RhSbTeO6 [P31c] / r²SCAN+rVV10 / ρ_calc 6.87 g/cc / decomposition energy ΔE_d (compound minus competing phases) 114 meV/atom / atomization energy per atom 4.30 eV per atom
In2N [P3m1] / r²SCAN / ρ_calc 6.90 g/cc / atomization energy per atom 3.21 eV per atom / total DOS at the Fermi energy 0.23 per eV per atom
Ca3ScMoO6 [R-3c] / r²SCAN / ρ_calc 4.27 g/cc / decomposition energy ΔE_d (compound minus competing phases) 124 meV/atom / atomization energy per atom 5.98 eV per atom
Zr2GeO2 [Pmmn] / r²SCAN / ρ_calc 6.58 g/cc / decomposition energy ΔE_d (compound minus competing phases) 152 meV/atom / atomization energy per atom 6.63 eV per atom / total DOS at the Fermi energy 0.12 per eV per atom
SnMo2O5 [P21/c] / r²SCAN+rVV10 / ρ_calc 6.25 g/cc / decomposition energy ΔE_d (compound minus competing phases) 19 meV/atom / atomization energy per atom 5.68 eV per atom / total DOS at the Fermi energy 0.10 per eV per atom
VWN3 [Pca21] / r²SCAN / ρ_calc 9.05 g/cc / decomposition energy ΔE_d (compound minus competing phases) 106 meV/atom / atomization energy per atom 6.12 eV per atom
Al2ZrS5 [P-3m1] / r²SCAN+rVV10 / ρ_calc 3.02 g/cc / decomposition energy ΔE_d (compound minus competing phases) 33 meV/atom / atomization energy per atom 5.03 eV per atom / total DOS at the Fermi energy 0.11 per eV per atom
Ru8Si7As [Pm-3m] / r²SCAN / ρ_calc 8.89 g/cc / decomposition energy ΔE_d (compound minus competing phases) 83 meV/atom / atomization energy per atom 5.91 eV per atom / total DOS at the Fermi energy 0.15 per eV per atom
Mg4SnO5 [R-3m] / r²SCAN+rVV10 / ρ_calc 4.56 g/cc / decomposition energy ΔE_d (compound minus competing phases) 299 meV/atom / atomization energy per atom 4.91 eV per atom / total DOS at the Fermi energy 0.00 per eV per atom
LiMgGe3N5 [P21], spin-restricted / r²SCAN / ρ_calc 4.70 g/cc / atomization energy per atom 4.44 eV per atom
WO2 [P42/mnm] / r²SCAN+U / ρ_calc 10.23 g/cc / decomposition energy ΔE_d (compound minus competing phases) -7 meV/atom / total DOS at the Fermi energy 0.05 per eV per atom [observed: WO2 (MoO2 type, monoclinic, P21/c): density = 10.82 g/cm³ (X-ray)]
In2SnO5 [P63/mmc] / r²SCAN+rVV10 / ρ_calc 6.95 g/cc / decomposition energy ΔE_d (compound minus competing phases) 254 meV/atom / atomization energy per atom 4.55 eV per atom
In2C [I4/mmm] / r²SCAN / ρ_calc 5.50 g/cc / decomposition energy ΔE_d (compound minus competing phases) 682 meV/atom / atomization energy per atom 3.45 eV per atom / total DOS at the Fermi energy 0.28 per eV per atom
Mn6SiB [Pmc21] / r²SCAN / ρ_calc 6.18 g/cc / atomization energy per atom 3.94 eV per atom / total DOS at the Fermi energy 0.607 per eV per atom
Co4Ge5 [P-4c2] / r²SCAN / ρ_calc 8.05 g/cc / decomposition energy ΔE_d (compound minus competing phases) 73 meV/atom / atomization energy per atom 4.28 eV per atom / total DOS at the Fermi energy 0.06 per eV per atom
GaP3N6 [P212121] / r²SCAN+rVV10 / ρ_calc 3.74 g/cc / decomposition energy ΔE_d (compound minus competing phases) -65 meV/atom / atomization energy per atom 4.82 eV per atom